Computed values

1. amorphous ternary oxide containing gallium and zinc in a mole ratio of 1 to 5, Ga atom (bonded to 4 O; 3.96 Å from the defect) at interstitial H (charge +1; as a hydroxyl; nearest metals Zn at 2.5 Å, Zn at 2.5 Å, Zn at 2.6 Å, Zn at 2.8 Å and Zn at 2.9 Å): HSE06 on r²SCAN geometries (remark: such values missed their lab check; a learned potential made the glass; includes a lasting rearrangement of the glass) ⁷¹Ga quadrupole coupling constant (C_Q) 19.1 MHz
2. fourth transition state in the aqueous cleavage of the Zr-O bond of Zr(OH)3-OZr(OH)3 (a cluster model of ZrO2) by HO2⁻ (keeping its O-O bond), 3 further explicit waters, etchant at 1 mol/L, a path on which the metal first binds the new group; at this point: Zr-O breaks: B3LYP-D4/C-PCM Zr-O bond distance (bond to the leaving group) 3.166 Å, abs(ν_imag) 76 cm-1
3. the aqueous conversion of [Ce(H3SiO4)2(H2O)6]⁺ (square antiprismatic, doublet, ligand bound by 2 O, protonated at O ×6) to [Ce(H3SiO4)2(H2O)5]⁺ (capped trigonal prismatic, doublet, ligand bound by 2 O, protonated at O ×6), balanced by liquid water; ligand, in any protonation state: silicate: ωB97M-V/SMD//B3LYP-D4 with no outer waters (remark: not checked against measurements) ΔG° at 25 °C -3.2 kJ mol⁻¹
4. HfZrO4 (Pc), Al on Zr's site next to Ta on Hf's site, polar orthorhombic phase, Hf and Zr in alternate (001) planes, charge +1, spin 1/2, about C1 symmetry, nucleus: Zr with 7 O at 2.04 to 2.30 Å, 3.67 Å from the atom with the most spin: HSE (remark: hardly checked against measurements for such a metal; a lower, rearranged state exists; the isotropic part is numerically unsure by about 3 MHz; the isotropic part lacks core polarization) zirconium-91 principal hyperfine coupling (smallest in magnitude) 2.44 MHz, ⁹¹Zr principal hyperfine coupling constant of intermediate magnitude 2.68 MHz, A(⁹¹Zr) principal value (largest in magnitude) 3.01 MHz
5. palladium adatom on molybdenum (211): r²SCAN+rVV10 (remark: the slab's magnetism may be an artefact) nearest-neighbor Mo distance at the lowest-energy site 2.59 Å, Δz from the clean surface's topmost atom, at the most stable binding site 1.26 Å, Bader charge q in the most favorable site -0.65 e, absolute Hirshfeld spin moment of the adatom at its most stable site 0.00 μ_B
6. interstitial H near the interface of amorphous Al2O3 on bixbyite In2O3(001), 2.1 Å into the bixbyite In2O3 from interface 1, bonded to 1 O at charge +1, bonded to 1 In at charge -1: HISS (remark: one site in one model; shallow levels aren't counted; its depth differs with its charge) stable net charge for EF anywhere between Ev and Ec of bixbyite In2O3 1 e
7. bare Ge(100), with buckled dimers (p(2×2)), C atom (bonded to H and 2 C, and to Ge of the surface; one of 2 alike) of intact adsorbed Ru(EtCp)2, coverage 0.78 per nm²: PBEsol ΔSCF on r²SCAN+rVV10 geometries (remark: not checked against measurements; partly dissociated, with a bond stretched by over 18%) core-level C 1s binding-energy shift (relative to C bonded to H, 2 C and Ru in gaseous Ru(EtCp)2, the lower in binding energy of 2 such) -0.75 eV
8. SiH2Cl2 on Ru/Si-terminated RuSi(110) (CsCl type) with 7.2 Cl/nm² precoverage, periodic surface cell of 0.97 square nanometres: RPBE//rev-vdW-DF2 (remark: a rough estimate, and no saddle) E_pen through the adlayer (relative to the gas phase) 0.94 eV